Simulation summary

crystal  symmetry  functional  remark  alloy formation enthalpy from the F-43m parent compounds NbCoGe and NbCoSi [meV/atom]
Nb4Co4SiGe3  P-43m  HSEsol  doubtful: it includes the strain energy of another functional's geometry  0.407